DFT results

We ran SevenNet-0 (machine-learned potential) on Ru3AlCo3 [R3m, #160] (uniaxial strain ε = -2.4% along [0001]) (remark: not the ground state) and found that its energy relative to the unstrained cell is 5.315 meV/atom and its uniaxial stress, positive in tension is -5.440 GPa.
When Cs2SeS2 [Cmc2_1, #36] (uniaxial strain ε = -2% along [001]) is calculated with SevenNet-0 (machine-learned potential), the energy relative to the unstrained cell is 0.476 meV/atom and the uniaxial stress, positive in tension is -0.193 GPa.
When Ni3Cu2Zn3 [Immm, #71] ((001)-plane biaxial strain: +1.5%) is calculated with PET-OMat-S (machine-learned potential), the energy relative to the unstrained cell is 4.720 meV/atom and the mean in-plane stress, positive in tension is 4.042 GPa.
When Ag7Ge [Fm-3m] (+1% biaxial strain in the (001) plane, other dimensions held) is calculated with PET-OMAD-S (machine-learned potential), the energy relative to the unstrained cell is 2.431 meV/atom and the mean in-plane stress, positive in tension is 2.267 GPa.
We ran PET-OMat-S+D3(BJ) (machine-learned potential) on AgNiI4 [C2, #5] (strained +1.5% in shear between [010] and [100]) (remark: doubtful) and found that its energy relative to the unstrained cell is 0.164 meV/atom and its shear stress is 0.123 GPa.
When V2CoIrSi2 [P-4m2, #115] (uniaxial strain ε = +2% along [110]) is calculated with PET-MAD-S 1.6 (machine-learned potential), the energy relative to the unstrained cell is 3.847 meV/atom and the uniaxial stress, positive in tension is 4.178 GPa.
When SiO2 [P21/c] (-3% biaxial strain in the (001) plane) is calculated with PBEsol, the energy relative to the unstrained cell is 3.160 meV/atom and the mean in-plane stress, positive in tension is -1.185 GPa.
We ran r²SCAN on Ag4SnSiS6 [Cm] (+3% shear strain between [100] and [010]) and found that its energy relative to the unstrained cell is 0.897 meV/atom and its shear stress is 0.423 GPa.
When IrCo5Ni [Cmmm, #65] ((100)-plane biaxial strain: +2%) is calculated with r²SCAN (remark: doubtful), the energy relative to the unstrained cell is 6.829 meV/atom and the mean in-plane stress, positive in tension is 4.598 GPa.
We ran PET-OMAD-S (machine-learned potential) on SrCaCu4O4 [I-4m2, #119] (strained +4.5% in shear between [100] and [001]) and found that its energy relative to the unstrained cell is 1.606 meV/atom and its shear stress is 1.106 GPa.
We ran r²SCAN on LaTaN2O [Fmmm, #69] ((100)-plane biaxial strain: +1.5%) and found that its energy relative to the unstrained cell is 8.909 meV/atom and its mean in-plane stress, positive in tension is 7.338 GPa.
We ran r²SCAN+D3(BJ) on HfPt2Se4Te2 [Cm, #8] ((001)-plane biaxial strain: -1%) and found that its energy relative to the unstrained cell is 2.133 meV/atom and its mean in-plane stress, positive in tension is -1.288 GPa.
When Ga7AlTeSe7 [P3m1, #156] (under uniaxial strain of +1% in the [1-100] direction, other dimensions fixed) is calculated with rev-vdW-DF2, the energy relative to the unstrained cell is 0.584 meV/atom and the uniaxial stress, positive in tension is 0.854 GPa.
We ran rev-vdW-DF2 on Sn5S6Te4 [P3m1, #156] ((0001) biaxial strain, ε∥ = +1.6%, ε⊥ = 0) (remark: doubtful) and found that its energy relative to the unstrained cell is 4.003 meV/atom.
We ran r²SCAN on In2GaAlSb2As2 [Cm, #8] (uniaxial strain ε = +1.6% along [001]) and found that its energy relative to the unstrained cell is 1.794 meV/atom and its uniaxial stress, positive in tension is 1.276 GPa.
When CuSn2As3 [Cc] (+1.5% shear strain between [100] and [010]) is calculated with r²SCAN, the energy relative to the unstrained cell is 0.635 meV/atom and the shear stress is 0.528 GPa.
When Ba2ZrS2Te2 [I4/mmm, #139] (uniaxial strain ε = -1.5% along [001]) is calculated with SevenNet-0 (machine-learned potential), the energy relative to the unstrained cell is 1.017 meV/atom and the uniaxial stress, positive in tension is -0.682 GPa.
When Ta3VC4 [Pm-3m] (-0.8% uniaxial strain along [001]) is calculated with PET-OMat-S (machine-learned potential), the energy relative to the unstrained cell is 1.338 meV/atom and the uniaxial stress, positive in tension is -4.962 GPa.
When Mg2Cd3ZnS6 [P2/m] (-3% uniaxial strain along [001], other dimensions held) is calculated with PBEsol, the energy relative to the unstrained cell is 7.270 meV/atom and the uniaxial stress, positive in tension is -4.117 GPa.
When BaSr3O3 [Imm2, #44] ((001)-plane biaxial strain: +1%) is calculated with PBEsol, the energy relative to the unstrained cell is 0.471 meV/atom and the mean in-plane stress, positive in tension is 0.300 GPa.
We ran CHGNet 0.3.0 (machine-learned potential) on MnTeS2 [R-3m, #166] ((0001)-plane biaxial strain: -1%) and found that its energy relative to the unstrained cell is 0.708 meV/atom and its mean in-plane stress, positive in tension is -0.670 GPa.
When HgSb2SeSCl2 [Cm, #8] ((100) biaxial strain, ε∥ = +2%, ε⊥ = 0) is calculated with PET-OMat-S (machine-learned potential) (remark: doubtful: it relaxed to a cell whose proportions differ from the given one's by over 8%), the energy relative to the unstrained cell is 2.154 meV/atom and the mean in-plane stress, positive in tension is 0.510 GPa.
We ran PBEsol on KNaSrCaI6 [R3, #146] (uniaxial strain ε = +2% along [11-20]) and found that its energy relative to the unstrained cell is 0.611 meV/atom and its uniaxial stress, positive in tension is 0.246 GPa.
We ran PET-OMat-S (machine-learned potential) on CeAuGe [P6_3mc, #186] ((11-20)-plane biaxial strain: -0.8%) and found that its energy relative to the unstrained cell is 1.191 meV/atom and its mean in-plane stress, positive in tension is -1.062 GPa.
When rhombohedral Bi [R-3m, #166] ((10-10)-plane biaxial strain: -2%) is calculated with PET-OMAD-S (machine-learned potential), the energy relative to the unstrained cell is 4.350 meV/atom and the mean in-plane stress, positive in tension is -0.987 GPa.
We ran PET-OMAD-S (machine-learned potential) on Sc2Ni2Zn [Immm, #71] ((010)-plane biaxial strain: -0.75%) and found that its energy relative to the unstrained cell is 0.916 meV/atom and its mean in-plane stress, positive in tension is -1.281 GPa.
When ZnTe (strained +2.4% in shear between [110] and [001]) is calculated with Stillinger-Weber (force field), the energy relative to the unstrained cell is 1.167 meV/atom and the shear stress is 0.552 GPa.
We ran PBEsol on In5GaAs3Sb3 [Pmm2] (+1.5% biaxial strain in the (100) plane, other dimensions held) and found that its energy relative to the unstrained cell is 4.818 meV/atom and its mean in-plane stress, positive in tension is 1.670 GPa.
When B-Ta2O5 [C2/c] (+2.25% uniaxial strain along [100], other dimensions held) is calculated with WC, the energy relative to the unstrained cell is 5.662 meV/atom and the uniaxial stress, positive in tension is 6.796 GPa.
We ran r²SCAN+D3(BJ) on AlIn2Se3 [P1, #1] (uniaxial strain ε = +2.4% along [010]) and found that its energy relative to the unstrained cell is 3.315 meV/atom and its uniaxial stress, positive in tension is 1.598 GPa.
When ZrSe3 [P2_1/m, #11] (uniaxial strain ε = -0.8% along [001]) is calculated with rev-vdW-DF2, the energy relative to the unstrained cell is 0.251 meV/atom and the uniaxial stress, positive in tension is -0.364 GPa.
We ran GFN1-xTB (tight binding) on Nb15V [Cmmm] (+2.25% shear strain between [001] and [100]) and found that its energy relative to the unstrained cell is 1.321 meV/atom and its shear stress is 1.112 GPa.